Computed values

Calculations on Zn$_4$Mg$_6$Ba in P-6m2, hexagonal with OFR2 yield a N(E) within ~0.4 eV of E$_F$ of 0.412 states/eV per atom.
Calculations on Cu4Zn2Si2S6TeSe in Pm with PBEsol yield an electron effective mass of 0.17 m_0.
Calculations on Sn substituting for Ga (site 2 of 3) in Ga3AlBAs5 in Cm (1 in 15) with r²SCAN yield a ΔE$_{sub}$ of 1.73 eV.
With PBEsol+U, we obtain for FeNaO$_6$I(11-20) in P312, trigonal (7.5 Å film) a magnetization M of 0.44 μB per atom.
With TM, we obtain for the point defect Zr$_{Hf}$ in Ga$_2$CuIr$_2$FeHf$_2$ in P-4m2, tetragonal (25% Zr) a N(E) within ~0.4 eV of E$_F$ of 0.443 states/eV per atom and a spin polarization around the Fermi energy of 30.73 %.
With r²SCAN, we obtain for O substituting for S in Zn4SSe2Te in R3m (1 in 4) a lattice constant a of 4.012 Å, a unit-cell parameter c of 39.16 Å, a doped-site bond distance d$_{avg}$, averaged over the 4 nearest neighbours of 2.120 Å and a change in cell volume per atom of -2.519 %.
Calculations on Cu$_2$NiCo in P-6m2, hexagonal with r2SCAN+rVV10 yield a N(E) within ~0.4 eV of E$_F$ of 0.751 states/eV per atom, a spin polarization around the Fermi energy of -49.88 % and a largest on-site spin moment of 1.927 Bohr magnetons.
With N12-SX, we obtain for VMgO$_3$(110) in Cmcm, orthorhombic (9.3 Å film) a calculated band-gap energy of 3.33 eV.
Calculations on the point defect Mn$_{Ti}$ in macedonite (TiPbO$_3$) (1 in 8) with r2SCAN+rVV10 yield a total spin moment per cell of 3 Bohr magnetons and a largest on-site spin moment of 2.476 Bohr magnetons.
Calculations on CdZn7Te8 in Cm with LDA yield a calculated maximum bandgap in the neighbourhood of the Fermi energy of 0.832 eV and a calculated energy gap between occupied and unoccupied states of 0.832 eV.
Calculations on InPt$_2$Gd(10-10) in P6$_3$/mmc, hexagonal (3.9 Å film) with PBEsol yield a specific surface energy of 1.72 J m⁻².
With r²SCAN, we obtain for the point defect Ta$_{Y}$ in Y$_2$BaS$_3$ in P-3m1, trigonal (1 in 8) a ΔE$_{sub}$ of 4.41 eV.